Compound, Case, Method, Result
gaseous IF2, name: iodine difluoride, ωB97M-V without VV10//ωB97X-D3(BJ), dipole moment μ 0.91 D
gaseous SiI2(CH3)2, -, PBE0-D3(BJ), "molecular dipole moment 2.32 D; orbital energy of the HOMO, ε_HOMO -7.39 eV; theoretical HOMO-LUMO gap 6.45 eV; zero-point energy, E_ZPE 199.9 kJ mol⁻¹; standard-state entropy at 298 K 396 J/(mol K)"
gaseous Hf(MeCp)(NH2)3, -, PBE0-D3(BJ), "molecular dipole moment 0.49 D; highest occupied molecular orbital eigenvalue, ε_HOMO -6.49 eV; theoretical HOMO–LUMO gap 6.19 eV; E_ZPVE 489.4 kJ mol⁻¹; S° at T = 298 K 485 J/(mol K); harmonic IR peak position of the most intense band 597 cm⁻¹"
gaseous Pt(C2H4)(CO)3, -, PBE0-D3(BJ), "molecular dipole moment 2.35 D; highest occupied molecular orbital eigenvalue, ε_HOMO -7.02 eV; theoretical HOMO–LUMO gap 6.07 eV; E_ZPVE 203.0 kJ mol⁻¹; S° at T = 298 K 450 J/(mol K); harmonic IR peak position of the most intense band 2117 cm⁻¹"